Computed values

According to DFT (r2SCAN), AgUSb₂ (space group P4/nmm) has a N(E) within ~0.2 eV of E_F of 0.602 states/eV per atom, a spin polarization ratio near the Fermi energy of 76.77 % and a largest local spin magnetic moment μ_spin of 2.595 μB.

According to DFT (r2SCAN), copper carbodiimide (space group R3̄m) (-1.5% uniaxial strain along [0001]) has a N(E) within ~0.2 eV of E_F of 0.473 states/eV per atom, an average v_F of 3.997 10⁵ m/s, a strain energy E_s of 2.160 meV atom⁻¹ and a longitudinal stress in uniaxial tension (+) or compression (−) of -4.490 GPa.

According to hybrid DFT (HSE06), Pt₄YCa₃ (space group I4/mmm) (+1.5% uniaxial strain along [001], other dimensions held) has a N(E) within ~0.2 eV of E_F of 0.262 states/eV per atom, a strain energy E_s of 1.657 meV atom⁻¹ and a longitudinal stress in uniaxial tension (+) or compression (−) of 1.776 GPa.

According to MS-PBEl, Co₄MoHf₅ (space group P4/mmm) has a N(E) within ~0.2 eV of E_F of 0.606 states/eV per atom, a spin polarization ratio near the Fermi energy of 30.94 % and a largest local spin magnetic moment μ_spin of 1.366 μB.

At the SCAN level, AlHfTi₆ (space group P6̄m2) shows a N(E) within ~0.2 eV of E_F of 0.838 states/eV per atom.

At the SOGGA level, RuTl₂Cl₂Br₄ (space group C2/m) (-0.75% biaxial strain in the (010) plane) shows a N(E) within ~0.2 eV of E_F of 0.529 states/eV per atom, a spin polarization ratio near the Fermi energy of -83.95 %, a largest local spin magnetic moment μ_spin of 1.259 μB, a strain energy E_s of 0.341 meV atom⁻¹ and an average of the two in-plane principal stresses (tension taken as positive) of -0.231 GPa.

According to mBEEF, CuPtIr₂ (space group P4/mmm) has a N(E) within ~0.2 eV of E_F of 0.939 states/eV per atom and an average v_F of 4.255 10⁵ m/s.

At the WC level, W₂TiGe₂ (space group P4/mbm) shows a N(E) within ~0.2 eV of E_F of 0.696 states/eV per atom.

At the SCAN level, Mn₂WGe (space group P4/mmm) (+2.25% biaxial strain in the (001) plane, other dimensions held) shows a N(E) within ~0.2 eV of E_F of 0.288 states/eV per atom, an average v_F of 4.243 10⁵ m/s, a strain energy E_s of 23.59 meV atom⁻¹ and an average of the two in-plane principal stresses (tension taken as positive) of 13.00 GPa.

According to DFT (r2SCAN), CoIr₂Fe (space group Pmmn) (-1% biaxial strain in the (001) plane) has a N(E) within ~0.2 eV of E_F of 0.951 states/eV per atom, a spin polarization ratio near the Fermi energy of 22.77 % and a largest local spin magnetic moment μ_spin of 2.865 μB.

At the vdW-DF-cx level, HfZrCdC (space group Amm2) (+2.25% shear strain between [100] and [010]) shows a N(E) within ~0.2 eV of E_F of 0.372 states/eV per atom.

According to DFT-PBEsol, SnRh₇ (space group Fm3̄m) has a N(E) within ~0.2 eV of E_F of 1.032 states/eV per atom.

At the optB88-vdW level, SnTaTi₂ (space group P4₂/mmc) (+2% biaxial strain in the (001) plane, other dimensions held) shows a N(E) within ~0.2 eV of E_F of 1.717 states/eV per atom.

At the DFT (r2SCAN) level, LaPdPb2 (space group Cmcm) shows a N(E) within ~0.2 eV of E_F of 0.417 states/eV per atom.

At the DFT-PBEsol level, Ti₂LaBaO₆ (space group P4/mmm) (at 20 GPa) shows a N(E) within ~0.2 eV of E_F of 0.229 states/eV per atom.

According to DFT-PBEsol, CuRh₂Ti₃ (space group P3̄m1) has a N(E) within ~0.2 eV of E_F of 1.054 states/eV per atom.